Computed values

TiSiC₂ (P3m1), neutral C vacancy (site 1 of 8), periodic cell with 48 atoms; LAK; total spin magnetic moment of the cell 2 μB; highest spin magnetic moment among all atomic sites 0.302 μB
ScYSi₂O₇ (C2), neutral Li in an interstitial position, periodic cell with 33 atoms; DFT-PBE; total spin magnetic moment of the cell 0.928 μB; highest spin magnetic moment among all atomic sites 0.225 μB
CuAu-ordered Ga₀.₅Al₀.₅N (P4̄m2), neutral N vacancy, periodic cell with 32 atoms; DFT-PBEsol; total spin magnetic moment of the cell 0.925 μB; highest spin magnetic moment among all atomic sites 0.129 μB
ordered Sc₀.₅Al₀.₅N (P3m1), Se replacing N (site 2 of 6), sublattice concentration 1/18; DFT (LDA); total spin magnetic moment of the cell 0.967 μB; highest spin magnetic moment among all atomic sites 0.191 μB
InGa₃Al₂P₂As₄ (P1), neutral Al vacancy (site 3 of 4), periodic cell with 24 atoms; DFT-PBEsol (remark: doubtful); total spin magnetic moment of the cell 0.449 μB; highest spin magnetic moment among all atomic sites 0.063 μB
K₅CuSb₂ (R3̄m), Ge replacing Sb, 1 in every 8, with +1.2% equibiaxial strain parallel to (0001) in the ordered crystal's frame; DFT (LDA); total spin magnetic moment of the cell 1 μB; highest spin magnetic moment among all atomic sites 0.488 μB
Ba₂ZrSnO₆ (Fm3̄m), neutral Sn vacancy, periodic cell with 40 atoms; DFT-r2SCAN (remark: doubtful: the moment doesn't fit the electron count, so bands are partly filled on this k-mesh); total spin magnetic moment of the cell 3.341 μB; highest spin magnetic moment among all atomic sites 0.478 μB
rock-salt ScN, neutral Sc vacancy, periodic cell with 32 atoms; DFT-PBEsol (remark: doubtful: the moment doesn't fit the electron count, so bands are partly filled on this k-mesh); total spin magnetic moment of the cell 0.892 μB; highest spin magnetic moment among all atomic sites 0.093 μB
ZnTe (I-4m2), neutral H interstitial, under +1.6% of biaxial strain in the (001) plane, 32-atom cell; PBEsol+D3; total spin magnetic moment of the cell 1 μB; highest spin magnetic moment among all atomic sites 0.414 μB
WCrSe₄ (P6̄m2), neutral Se vacancy (next to 3 Cr), periodic cell with 24 atoms; DFT-PBE; total spin magnetic moment of the cell 10 μB; highest spin magnetic moment among all atomic sites 3.116 μB
ordered Hf₀.₅Zr₀.₅SeTe (P2/m), neutral Se vacancy, periodic cell with 24 atoms; DFT-PBEsol (remark: doubtful); total spin magnetic moment of the cell 0.106 μB; highest spin magnetic moment among all atomic sites 0.013 μB
Rb4Pd3Ni3S8 (C2), Cr substituting for Ni (site 3 of 3), 1 in 6; DFT-PBE; total spin magnetic moment of the cell 4 μB; highest spin magnetic moment among all atomic sites 3.093 μB